LaPdAl₃ (#107)
functional: r²SCAN
density: 5.30 g/cm³
energy above competing phases: -16 meV/atom
cohesive energy: 4.51 eV/atom
states at Fermi level: 0.47 per eV per atom

Si₅N₇ (#174)
functional: r²SCAN
density: 3.24 g/cm³
cohesive energy: 5.94 eV/atom

CaPd₂H₂ (#44)
functional: r²SCAN
density: 6.75 g/cm³
cohesive energy: 3.49 eV/atom
states at Fermi level: 0.186 per eV per atom

Ti₂SeS₂ (#12)
functional: r²SCAN
density: 4.27 g/cm³
cohesive energy: 5.08 eV/atom
states at Fermi level: 0.489 per eV per atom

CaThTcH₆ (#216)
functional: r²SCAN
density: 6.42 g/cm³
energy above competing phases: 26 meV/atom
cohesive energy: 3.66 eV/atom
states at Fermi level: 0.53 per eV per atom

bromine(III) fluoride (#19)
functional: r2SCAN+rVV10
density: 3.53 g/cm³
cohesive energy: 1.98 eV/atom

Ca₂PdAs (#225)
functional: r²SCAN
density: 4.92 g/cm³
energy above competing phases: 196 meV/atom
cohesive energy: 3.72 eV/atom
states at Fermi level: 0.28 per eV per atom

SrHgSbH (#129)
functional: r²SCAN
density: 7.36 g/cm³
states at Fermi level: 0.16 per eV per atom

YInTe₂ (#166)
functional: rev-vdW-DF2
density: 5.71 g/cm³
energy above competing phases: -18 meV/atom

calcium metaantimonate (#193)
functional: r²SCAN
density: 5.14 g/cm³
energy above competing phases: 18 meV/atom
cohesive energy: 4.74 eV/atom

LiPdZnIn (#216)
functional: r²SCAN
density: 7.79 g/cm³
energy above competing phases: 8 meV/atom
cohesive energy: 2.87 eV/atom
states at Fermi level: 0.27 per eV per atom

Li2CeF6 (P-31m)
functional: r2SCAN+rVV10
density: 4.22 g/cm³
energy above competing phases: 7 meV/atom
cohesive energy: 5.09 eV/atom